compound; system; theory; remark; result
reaction [Fe(H2O)6]²⁺ + C3H3N2⁻ ⇌ [Fe(C3H4N2)(OH)(H2O)4]⁺ + H2O in aqueous solution; ligand, in any protonation state: imidazole; ωB97M-V/SMD//B3LYP-D4 with 12 explicit outer waters; "this method missed its lab check; the method's mean absolute error on like measurements is 1.8 log units"; "lg K for complex formation at 25 °C 10.7; ΔG°_rxn(25 °C) -61.2 kJ mol⁻¹"
reaction of [Pt(H2O)4]²⁺ with C2O4²⁻ in water to give [Pt(C2O4)(H2O)2] and 2 H2O; ligand, in any protonation state: oxalate; ωB97M-V/SMD//B3LYP-D4 with no outer waters; "this method missed its lab check; the method's mean absolute error on like measurements is 8.1 log units"; "lg K for complex formation at 25 °C 24.1; ΔG°_rxn(25 °C) -137.8 kJ mol⁻¹"
the aqueous equilibrium [V(H2O)6]³⁺ + F⁻ ⇌ [VF(H2O)5]²⁺ + H2O; -; r2SCAN-D4/SMD//B3LYP-D4 with no outer waters; "the same calculation in ωB97M-V/SMD missed its lab check; the method's mean absolute error on like measurements is 8.8 log units"; lg K for complex formation at 25 °C 28.1
reaction [In(C2H7NO)(H2O)4]³⁺ + C2H7NO ⇌ [In(C2H7NO)2(H2O)2]³⁺ + 2 H2O in aqueous solution; ligand, in any protonation state: ethanolamine; DLPNO-CCSD(T)/CBS//B3LYP-D4 plus ωB97M-V/SMD solvation with no outer waters; "the same calculation in ωB97M-V/SMD missed its lab check; the method's mean absolute error on like measurements is 9.5 log units"; lg K for complex formation at 25 °C 9.0
reaction of [SnF3(H2O)3]⁺ with F⁻ in water to give dissolved [SnF4(H2O)2] and H2O; -; ωB97M-V/SMD//B3LYP-D4 with 12 explicit outer waters plus a DLPNO-CCSD(T) correction found without them; "the same calculation in ωB97M-V/SMD missed its lab check; the method's mean absolute error on like measurements is 2.3 log units"; lg K for complex formation at 25 °C 6.8
reaction [Fe(H2O)6]²⁺ + CH2N5⁻ ⇌ [Fe(CH2N5)(H2O)5]⁺ + H2O in aqueous solution; ligand, in any protonation state: 5-aminotetrazolate; ωB97M-V/C-PCM//B3LYP-D4 with no outer waters; the same calculation in ωB97M-V/SMD missed its lab check; lg K for complex formation at 25 °C 6.3
the aqueous equilibrium [Fe(H2O)6]³⁺ + C5H5N ⇌ [Fe(C5H5N)(H2O)5]³⁺ + H2O; ligand, in any protonation state: pyridine; ωB97M-V/SMD//B3LYP-D4 with no outer waters; "this method missed its lab check; the method's mean absolute error on like measurements is 8.1 log units"; "lg K for complex formation at 25 °C 3.2; ΔG°_rxn(25 °C) -18.3 kJ mol⁻¹"
aqueous ligand exchange [Ga(H2O)6]³⁺ + C3H5NO2S²⁻ → [Ga(C3H5NO2S)(H2O)3]⁺ + 3 H2O; ligand, in any protonation state: L-cysteinate; DLPNO-CCSD(T)/CBS//B3LYP-D4 plus ωB97M-V/SMD solvation with no outer waters; "the same calculation in ωB97M-V/SMD missed its lab check; the method's mean absolute error on like measurements is 9.5 log units"; lg K for complex formation at 25 °C 44.5
the aqueous equilibrium [Hg(H2O)6]²⁺ + C2O4²⁻ ⇌ [Hg(C2O4)(H2O)3] + 3 H2O; ligand, in any protonation state: oxalate; ωB97M-V/SMD//B3LYP-D4 with 12 explicit outer waters plus a DLPNO-CCSD(T) correction found without them; "the same calculation in ωB97M-V/SMD missed its lab check; the method's mean absolute error on like measurements is 2.3 log units"; lg K for complex formation at 25 °C 10.8
Cl⁻ coordination to aqueous [SbCl4(H2O)]⁻ that releases H2O and forms [SbCl5]²⁻; -; PBE0-D3(BJ)/SMD//B3LYP-D4 with no outer waters; "the same calculation in ωB97M-V/SMD missed its lab check; the method's mean absolute error on like measurements is 8.8 log units"; lg K for complex formation at 25 °C 3.9
the aqueous equilibrium [Ni(H2O)6]²⁺ + C2H3N3 ⇌ [Ni(C2H3N3)(H2O)5]²⁺ + H2O; ligand, in any protonation state: 1,2,4-triazole; LC-ωPBE-D3(BJ)/SMD//B3LYP-D4 with no outer waters; "the same calculation in ωB97M-V/SMD missed its lab check; the method's mean absolute error on like measurements is 8.8 log units"; lg K for complex formation at 25 °C 3.0
inner-sphere complexation of [CoF(H2O)5]²⁺ with F⁻ in water to give [CoF2(H2O)4]⁺ and H2O; -; PBE0-D3(BJ)/SMD//B3LYP-D4 with 12 explicit outer waters; "the same calculation in ωB97M-V/SMD missed its lab check; the method's mean absolute error on like measurements is 2.2 log units"; lg K for complex formation at 25 °C -0.7